Computed values

Q: What does PBEsol, from the optical spectrum give for Mg3Zr4N7 in Cmmm (wavelength: 1064, thickness: 10)?
A: The free-carrier plasma energy is 2.99 eV.

Q: What does r²SCAN give for InTiNb2O6 in P63/mcm?
A: The V/N is 12 Å³ per atom.

Task: estimate the r²SCAN, for the best-conducting or the mean polarisation result for Zn6ScHfN6 in P-3m1.
Answer: lowest plasmon resonance energy (max-conductivity or avg. polarization) 1.18 eV

Q: What does r²SCAN give for alpha-SnO in P4/nmm?
A: The D_calc is 6.25 g/cm^3, the energy relative to competing phases is 41 meV/atom and the energy of cohesion is 4.41 eV atom⁻¹.
When SnO (P4/nmm) is measured, the density is 6.5 g/cm³ and the cohesive energy is 837.1 kJ/mol (enthalpy of atomisation at 298.15 K).